{"compound": "CsH2BrF8", "space_group": "C2/m", "method": "r2SCAN", "energy offset between the first and second valence bands [eV]": 1.49}
{"compound": "CaFr2Br4", "space_group": "I4/mmm", "method": "r2SCAN+rVV10", "energy offset between the first and second valence bands [eV]": 0.00}
{"compound": "CsGaTiO4", "space_group": "Cm", "method": "r2SCAN", "energy offset between the first and second valence bands [eV]": 0.07}
{"compound": "wurtzite-derived Mg2PN3", "method": "r2SCAN", "energy offset between the first and second valence bands [eV]": 0.00}
{"compound": "Mg3PN", "space_group": "P4/mbm", "method": "r2SCAN", "energy offset between the first and second valence bands [eV]": 0.00}
{"compound": "TiCu4Se4", "space_group": "I-42m", "method": "r2SCAN", "energy offset between the first and second valence bands [eV]": 0.00}
{"compound": "Cs2Mg3S4", "space_group": "Ibam", "method": "r2SCAN+rVV10", "energy offset between the first and second valence bands [eV]": 0.02}
{"compound": "ordered Hf0.25Zr0.75S2", "space_group": "R-3m", "method": "r2SCAN+rVV10", "energy offset between the first and second valence bands [eV]": 0.02}